DFT results

According to ωB97M-V//r2SCAN+rVV10, the reaction Si-H* + Ru(EtCp)2 → Si-Ru(EtCp)* + EtCpH (Ru(EtCp)2 = bis(ethylcyclopentadienyl)ruthenium) on (0001) face of beta-Si<sub>3</sub>N<sub>4</sub> carrying 6.0 silicon-hydrogen bonds and 6.0 NH groups per square nanometre (1.50 nm² supercell) (remark: not checked against measurements) has a final-state energy with products adsorbed, relative to reactants at infinite separation of 1.54 eV, an E(separated products) − E(separated reactants) of 1.99 eV and an energy cost of desorbing the volatile by-product of 0.44 eV.

According to optB88-vdW//r2SCAN+rVV10, the reaction O-H* + Zr(NMe2)4 → O-Zr(NMe2)3* + HNMe2 (with further changes of bonds; Zr(NMe2)4 = tetrakis(dimethylamido)zirconium) on O-covered TiN(111) (1 ML O in the sites the next N layer would occupy), 1/3 of the O carrying H (0.93 nm² supercell) (remark: not checked against measurements; other bonds change too; the gaseous product is hardly bound there) has a final-state energy with products adsorbed, relative to reactants at infinite separation of -3.37 eV.

According to r2SCAN+rVV10, the reaction Al(iBu)3 → C12H26Al* + H* (by C-H scission; Al(iBu)3 = triisobutylaluminium) at a full inhibitor layer of butanethiol (bound by BuSH → C4H9S* + ½ H2; 5.7 per nm²), less one molecule per cell, on bare Ru(0001) (1.57 nm² cell) (remark: not checked against measurements) has a final-state energy with products adsorbed, relative to reactants at infinite separation of -0.09 eV.

According to r2SCAN+rVV10, the reaction HfCl4 → HfCl3* + Cl* at a full inhibitor layer of aniline (bound by aniline → aniline*; 0.9 per nm²) on amorphous Al<sub>2</sub>O<sub>3</sub> surface with 7.2 F atoms per nm² (1.11 nm² supercell) (remark: not checked against measurements; in the adsorbed product the ligand only bridges to the surface; one patch of a glass that a learned potential made; the slab has a lower form) has a final-state energy with products adsorbed, relative to reactants at infinite separation of -1.42 eV.

At the rev-vdW-DF2//r2SCAN+rVV10 level, the reaction [C4H9S]* + ZnEt2 → Et* + [C4H9S]ZnEt* (ZnEt2 = diethylzinc) at a full inhibitor layer of butanethiol (bound by BuSH → C4H9S* + ½ H2; 5.9 per nm²), less one molecule per cell, on clean Mo(110) surface (1.54 nm² supercell) (remark: not checked against measurements) shows a final-state energy with products adsorbed, relative to reactants at infinite separation of -0.24 eV.

According to HSE06-D3(BJ)//r2SCAN+rVV10, the reaction O-H* + Hf(OiPr)4 → O-Hf(OiPr)3* + iPrOH (Hf(OiPr)4 = tetraisopropoxohafnium) on amorphous HfO<sub>2</sub> film surface with an areal OH density of 6.7/nm² (2.39 nm² supercell) (remark: not checked against measurements; one patch of a glass that a learned potential made) has a final-state energy with products adsorbed, relative to reactants at infinite separation of -2.83 eV, an E(separated products) − E(separated reactants) of -2.01 eV, an energy of the separated products relative to the separated reactants, with surface annealing of -2.12 eV and an energy cost of desorbing the volatile by-product of 0.81 eV.

According to RPBE//r2SCAN+rVV10, the reaction C3H4F3S* → C3H4F3* + S* at a full inhibitor layer of CF3C2H4SH (bound by CF3C2H4SH → C3H4SF3* + ½ H2; 6.1 per nm²) on bare W(110) (1.48 nm² cell) (remark: r2SCAN+rVV10 missed its lab check on layers' densities and losses; the products may lie far above their lowest places) has a reaction energy ΔE, products in the adsorbed state of 0.05 eV.

At the optB88-vdW//r2SCAN+rVV10 level, the reaction [C7H7N]H* + Ru(EtCp)2 → [C7H7N]Ru(EtCp)* + EtCpH (Ru(EtCp)2 = bis(ethylcyclopentadienyl)ruthenium) at a full inhibitor layer of p-toluidine (bound by toluidine → C7H8N* + ½ H2; 4.0 per nm²), less one molecule per cell, on clean Cu(111) surface (1.48 nm² supercell) (remark: not checked against measurements; a spectator ligand has slipped on or left its metal) shows a final-state energy with products adsorbed, relative to reactants at infinite separation of 0.81 eV.